First-principles data

formula  symmetry  system  theory  remark  result
Ba5SiO4Br6  C2/c  (110) surface, ending in half a plane of Br over Br and Ba  r2SCAN+rVV10  -  offset of occupied surface levels above the VB edge 0.17 eV; surface LUMO depth below the bulk conduction band minimum 0.45 eV; directionally averaged tensile surface stress 0.5 N/m
La4N2Se3  No. 15  (100) facet, half a plane of Se termination above Se and La  r2SCAN+rVV10  -  offset of occupied surface levels above the VB edge 0.30 eV; directionally averaged tensile surface stress 0.6 N/m
delafossite AgScO2  No. 166  (01-12) facet, O termination above AgSc  r²SCAN  -  offset of occupied surface levels above the VB edge 0.13 eV; directionally averaged tensile surface stress 0.2 N/m
CaGa2As2O7  No. 155  (10-14) facet, O termination above Ga, O and O  r²SCAN  -  offset of occupied surface levels above the VB edge 0.47 eV; surface LUMO depth below the bulk conduction band minimum 0.65 eV; directionally averaged tensile surface stress -0.4 N/m
LiYSiO4  No. 14  (001) facet, half a plane of O termination above O  r²SCAN  -  offset of occupied surface levels above the VB edge 0.81 eV; surface LUMO depth below the bulk conduction band minimum 0.38 eV; directionally averaged tensile surface stress -1.0 N/m
LiSrP  No. 194  (0001) facet, half a plane of LiP termination above Sr  r²SCAN  -  offset of occupied surface levels above the VB edge 0.14 eV; surface LUMO depth below the bulk conduction band minimum 0.45 eV; directionally averaged tensile surface stress 0.1 N/m
B-type Dy2O3  -  (100) facet, half a plane of O termination above DyO  r²SCAN  4f levels left out  offset of occupied surface levels above the VB edge 0.39 eV; directionally averaged tensile surface stress -0.3 N/m
Cs4Zn3F10  No. 64  (111) facet, CsF2 termination above CsF  r²SCAN  -  offset of occupied surface levels above the VB edge 0.12 eV; surface LUMO depth below the bulk conduction band minimum 0.19 eV; directionally averaged tensile surface stress 0.3 N/m
Ta2MoO6  No. 12  (100) facet, Mo termination above O  r²SCAN  -  offset of occupied surface levels above the VB edge 0.13 eV; directionally averaged tensile surface stress -3.6 N/m
Y5GaS9  No. 2  (11-1) facet, Y5S9 termination above 2 Ga  r2SCAN+rVV10  -  offset of occupied surface levels above the VB edge 0.41 eV; directionally averaged tensile surface stress 0.6 N/m
Ba3O2S  P-3m1  (10-12) surface, ending in Ba over O  r²SCAN  -  offset of occupied surface levels above the VB edge 0.35 eV; directionally averaged tensile surface stress 1.1 N/m
ordered BaSe0.8S0.2  No. 71  (010) facet, Ba5Se4S termination above Ba5Se4S  r2SCAN+rVV10  -  offset of occupied surface levels above the VB edge 0.17 eV; directionally averaged tensile surface stress 0.7 N/m